With ωB97M(2)//PBE0-D3(BJ), we obtain for the gas-phase reaction CaF2 → CaF + F (remark: not checked against measurements) a ΔH_diss(298 K) of the bond of 569.9 kJ mol⁻¹. With B2GP-PLYP-D3(BJ)//ωB97X-D3(BJ), we obtain for the gas-phase dissociative ionization e⁻ + MoCl4(PMe3) → MoCl3(PMe3) + Cl⁺ + 2 e⁻ (remark: not checked against measurements; a ground state's spin is unsure) a 0 K thermochemical threshold energy of 16.36 eV. Calculations on Ru_3 cluster on the clean Ti-terminated TiN(111) surface (most stable structure located, not reacted with the substrate) with PBEsol (remark: the same calculation in r2SCAN+rVV10 missed its lab check; includes a change of the slab's own moment; the program warned about an electronic state; the slab's magnetism may be an artefact) yield an energy gain per atom on clustering of isolated adatoms (positive if clustering is favourable) of 0.01 eV and an energy required to detach a single atom from the cluster onto the bare surface as an isolated adatom of 0.05 eV. Calculations on an Y_{Si} center in beta-trisilicon tetranitride (charge 0, spin 1/2, about Cs symmetry, nucleus: N with 2 Si at 1.73 Å and 1 Y at 2.17 Å, with the most spin) with HSE06 yield a smallest-magnitude principal value of the ¹⁴N hyperfine tensor of -11.5 MHz, a principal component of A(¹⁴N) with the second-largest magnitude of -11.9 MHz, a largest-magnitude principal value of the ¹⁴N hyperfine tensor of 89.1 MHz and a core-polarization contribution to the ¹⁴N isotropic hyperfine coupling constant of -33.2 MHz. With optB88-vdW//rev-vdW-DF2, we obtain for the dissociation step *Al(CH3)3Br → *Al(CH3)2Br + *CH3 on the (111) facet of Al3Sc terminated by both Al and Sc (remark: the same calculation in rev-vdW-DF2 missed its lab check; an adsorbate has partly split; an earlier saddle may be higher) a reaction barrier measured from the adsorbed reactant of 0.32 eV. With r2SCAN, we obtain for a Ga atom (bonded to 5 O; 2.18 Å from the defect) at an O vacancy holding two H (charge +2; as one H on metal and a hydroxyl; the missing O was bonded to 3 Ga; nearest metals Ga at 1.8 Å, Ga at 1.9 Å, Ga at 2.2 Å, Ga at 2.8 Å and Ga at 2.9 Å) in amorphous-phase Ga2O3 (remark: not checked against measurements; a learned potential made the glass; without the cell's charged background, about 0.2 eV higher per unit of positive charge; with the core hole its sign may differ) an initial-state Ga 1s binding energy relative to the average for gallium in the defect-free film of 0.68 eV and an initial-state gallium 1s core-electron binding energy minus that of the same atom without the defect of 0.77 eV. Calculations on a surface Hf atom (bonded to 6 O, and to Cl of the adsorbate; 0.9 Å below the adsorbate-free surface's top heavy atom) beside the adsorbed product of the step MoO2Cl2 → MoO2Cl* + Cl* on bare m-HfO2(-111) surface (surface coverage 0.76 nm⁻²) with HSE06 ΔSCF on r2SCAN+rVV10 geometries (remark: its lab check passed, but had no case like this; the product may have lower forms; less sure for a transition metal in a compound) yield a hafnium 4f7/2 core-electron binding energy shift (ΔCEBE) from the same level in the substrate of 0.52 eV. Calculations on the H-elimination step cyclo[CH2CH2CH2CH2CH]* → cyclo[CH2CH2CH2CHCH]* + H* on an Ir(211) slab with r2SCAN+rVV10//rev-vdW-DF2 (remark: not checked against measurements) yield an energy of reaction with all species adsorbed separately of -0.96 eV. Calculations on Ru solute at the fcc Cu Σ3 (111)[1-10] STGB (coherent twin) (substitutional solute on the Cu site, 6.02 atoms nm⁻²) with r2SCAN (remark: the solute's site lies off the boundary plane) yield a shortest Ru–Cu interatomic distance of 2.53 angstrom, a Ru solute Bader net charge of -0.24 e and an additional expansion perpendicular to the boundary plane vs. the clean boundary of 0.13 angstrom. With HSE06-D3(BJ)//r2SCAN+rVV10, we obtain for Mo(CO)6 adsorbed on Si(100) (2×1) reconstructed surface with every dimer atom capped by one H (1.18 nm² of surface per supercell) (remark: not checked against measurements) a molecular adsorption energy (negative if bound) of -0.55 eV. Calculations on gaseous IrH(CO) (name: carbonylhydridoiridium) with ωB97M-V//ωB97X-D3(BJ) (remark: not checked against measurements) yield a vertical IE of 8.19 eV, an ionization energy (adiabatic) of 8.08 eV, a vertical first electron affinity of 0.94 eV and an anion vertical detachment energy of 2.59 eV. With optB88-vdW//rev-vdW-DF2, we obtain for the *SiH2OCH(CH2N(CH3)2)(CH3) → *dmap + *SiH2 step on nickel (111) (dmap: 1-dimethylamino-2-propoxide) (remark: not checked against measurements) an energy of reaction with all species adsorbed separately of 0.12 eV. Calculations on a Zn atom (bonded to 4 O; 2.86 Å from the defect) at an O vacancy holding one H (charge +1; as H on metal; the missing O was bonded to 3 In; nearest metals In at 2.1 Å, In at 2.1 Å, In at 2.2 Å, Zn at 2.9 Å and Ga at 3.4 Å) in amorphous InGaZnO4 (cooled at 3 K/ps) with r2SCAN (remark: such values missed their lab check; a learned potential made the glass) yield a nuclear quadrupole coupling constant C_Q of ⁶⁷Zn of 21.1 MHz and a η (EFG) of 0.55. Calculations on the splitting of AlCl(g) into atomic aluminum and atomic chlorine with r2SCAN-D4//ωB97X-D3(BJ) (remark: not checked against measurements) yield a bond dissociation energy at 0 K of 5.15 eV. With transition-state theory on ωB97M(2)//PBE0-D3(BJ), we obtain for the gas-phase reaction Se(OtBu)2 → Se(OH)(OtBu) + Me2C=CH2 (remark: not checked against measurements) a base-10 logarithm of the high-pressure limiting rate constant (in s⁻¹) at 200 °C of -10.7, a base-10 logarithm of the high-pressure limiting rate constant (in s⁻¹) at 300 °C of -6.3 and a base-10 logarithm of the high-pressure limiting rate constant (in s⁻¹) at 400 °C of -3.2. Calculations on a F_{O} center in cassiterite (tin(IV) oxide) (in the q = +1 charge state) with HSE06 yield an on-site IFC of F (softest axis) of 3.2 eV/Å², an on-site force constant of F along the intermediate principal axis of 6.4 eV/Å² and an on-site force constant of F along the stiffest direction of 11.6 eV/Å².